Computed values

At the DFT (PBE) level, a neutral missing zirconium atom (site 3 of 3) in Zr5C2N3 (space group R-3m, #166) (40-atom supercell, referenced to the pure elements) shows a defect formation energy of 3.5 eV. At the vdW-DF-cx level, a neutral missing niobium atom in TaNb2Al9 intermetallic (space group Immm, #71) (36-atom supercell, referenced to the pure elements) (remark: doubtful: it includes the strain energy of another functional's geometry) shows a defect formation energy of 2.4 eV. According to r2SCAN meta-GGA, a neutral missing molybdenum atom in A15 OsMo3 (space group Pm-3n, #223) (32-atom cell, Os-rich growth conditions) has a defect formation energy of 2.5 eV. At the r2SCAN meta-GGA level, a neutral missing oxygen atom (site 7 of 8) in hafnium zirconium titanium oxide (HfZr2TiO8) (space group Cm, #8) (36-atom supercell, referenced to the pure elements) shows a defect formation energy of 6.4 eV. According to SevenNet-l3i5 (machine-learned potential), neutral oxygen in an interstitial position in sodium zinc arsenide (NaZnAs) (space group P4/nmm, #129) (24-atom supercell, referenced to the pure elements) has a defect formation energy of -1.5 eV. At the PET-OMat-S+D3(BJ) (machine-learned potential) level, a neutral Zr vacancy in monoclinic ZrO2 (space group P21/c) (24-atom cell, Zr-rich) shows a defect formation energy of 16.5 eV. At the MACE-MPA-0 (machine-learned potential) level, a neutral missing silicon atom (site 1 of 5) in SnGeSi14 (space group P-42m, #111) (32-atom supercell, referenced to the pure elements) shows a defect formation energy of 2.3 eV. At the r2SCAN meta-GGA level, neutral antisite tin on the germanium sublattice (next to 4 Ge) in tin germanide (SnGe3) (space group P-4m2, #115) (32-atom cell, Ge-rich growth conditions) (remark: doubtful: it includes the strain energy of another functional's geometry) shows a defect formation energy of -0.2 eV. According to DFT-LDA, neutral lithium in an interstitial position in Ge2SiN4 (space group I-42d, #122) (28-atom supercell, referenced to the pure elements) (remark: doubtful: it includes the strain energy of another functional's geometry) has a defect formation energy of 2.3 eV. According to PET-OMat-S (machine-learned potential), a neutral missing yttrium atom in YSeH (space group P-6m2, #187) (24-atom supercell, referenced to the pure elements) has a defect formation energy of 8.2 eV. According to PET-OMat-S (machine-learned potential), a neutral missing nitrogen atom (site 8 of 8) in Ge3Si3N8 (space group Cc, #9) (28-atom supercell, referenced to the pure elements) has a defect formation energy of 4.2 eV. At the SevenNet-l3i5 (machine-learned potential) level, the neutral indium self-interstitial in In2PAs (space group P-4m2, #115) (32-atom supercell, referenced to the pure elements) shows a defect formation energy of 2.3 eV. According to DFT-LDA, a neutral Ge vacancy (site 4 of 5) in PbSi4Ge5 (space group Cm) (30-atom cell, from the pure elements) (remark: doubtful: it includes the strain energy of another functional's geometry) has a defect formation energy of 3.0 eV. At the DFT-LDA level, a neutral As vacancy (site 2 of 7) in Ga5Al2As7 (space group Cm) (42-atom cell, from the pure elements) (remark: doubtful: it includes the strain energy of another functional's geometry) shows a defect formation energy of 3.4 eV. According to r2SCAN meta-GGA, a neutral Cu vacancy in Mg6CuSb (space group Amm2) (32-atom cell, from the pure elements) has a defect formation energy of 0.3 eV. At the DFT (PBE) level, a neutral missing nitrogen atom (site 7 of 8) in Sn2Ge3SiN8 (space group Pm, #6) (28-atom supercell, referenced to the pure elements) (remark: doubtful) shows a defect formation energy of 0.9 eV. According to DFT (PBEsol), neutral antisite antimony on the arsenic sublattice in CuAu-ordered Ga2AsSb (space group P-4m2, #115) (32-atom supercell, referenced to the pure elements) (remark: doubtful) has a defect formation energy of 0.3 eV. At the r2SCAN meta-GGA level, a neutral missing nitrogen atom (next to 3 Ga and 3 Sc) in scandium indium gallium nitride (Sc2InGaN4) (space group R-3m, #166) (32-atom supercell, referenced to the pure elements) shows a defect formation energy of 3.6 eV. At the PBE+D3(BJ) level, a neutral Te vacancy (6-fold site) in Sb2Te3 (space group R-3m) (35-atom cell, Te-rich) (remark: doubtful) shows a defect formation energy of 1.8 eV. At the DFT (PBE) level, a neutral missing indium atom in scandium indium nitride (Sc3InN4) (space group Pm-3m, #221) (32-atom supercell, referenced to the pure elements) (remark: doubtful: it includes the strain energy of another functional's geometry) shows a defect formation energy of 3.4 eV. At the SCAN level, the neutral germanium self-interstitial in barium germanide (Ba5Ge3) (space group P4/ncc, #130) (32-atom cell, Ba-rich growth conditions) (remark: doubtful: it includes the strain energy of another functional's geometry) shows a defect formation energy of 1.9 eV. At the DFT (PBEsol) level, a neutral missing scandium atom (site 3 of 3) in yttrium scandium nitride (Y2Sc5N7) (space group R-3m, #166) (42-atom supercell, referenced to the pure elements) shows a defect formation energy of 9.8 eV. According to DFT (PBEsol), a neutral missing oxygen atom (site 1 of 3) in Ba3Si6N4O9 (space group P3, #143) (44-atom supercell, referenced to the pure elements) has a defect formation energy of 5.6 eV. At the rev-vdW-DF2 level, neutral antisite zirconium on the tantalum sublattice in zirconium tantalum carbide (ZrTaC2) (space group P4/mmm, #123) (32-atom supercell, referenced to the pure elements) (remark: doubtful: it includes the strain energy of another functional's geometry) shows a defect formation energy of -0.8 eV.